Computed values

amorphous Si30B8O72 (borosilicate glass, 4 B : 15 Si), reaction Si-O + HF → Si-F + H-O of one molecule with one Si-O bond, one typical bond, r = 1.63 Å, θ(Si–O–Si) = 124°, nearest neighbors of attacked Si: 4 O, of leaving O: 2 Si by PBE0-D3(BJ) on r2SCAN+rVV10 geometries (remark: the glass is a bond-switching model) -> calculated gap of the cell at Γ (before the molecule comes) 8.25 eV, calculated gap of the cell at Γ (with the molecule beside it, before it reacts) 8.25 eV, calculated gap of the cell at Γ (in the product) 8.18 eV
clean Ru(0001) surface, surface Ru atom (bonded to 2 H and 9 Ru; level with the adsorbate-free surface's top heavy atom; one of 2 alike) beside reacted trisilylamine (split into H6NSi3 (on Ru) and 3 × H (on Ru)), surface coverage 0.99 nm⁻² by r2SCAN on r2SCAN+rVV10 geometries (remark: other products may be lower) -> Bader charge of Ru (ground state) 0.10 e, Bader charge of Ru (with the core hole, counting its charge) -0.20 e